Calculated properties

DFT (r2SCAN) run on Sr3Au6Ge2Si [P-3m1] finished: ε1 at 633 nm = 3.6, imaginary part of the dielectric constant at a wavelength of 633 nm = 18
DFT (r2SCAN) run on ZrRh5Si [P4/mmm] finished: absorptive part of the interband relative permittivity at 0.5 eV = 94, absorptive part of the interband relative permittivity at 0.75 eV = 54, absorptive part of the interband relative permittivity at 1 eV = 40, absorptive part of the interband relative permittivity at 1.25 eV = 31, absorptive part of the interband relative permittivity at 1.5 eV = 24, absorptive part of the interband relative permittivity at 2 eV = 19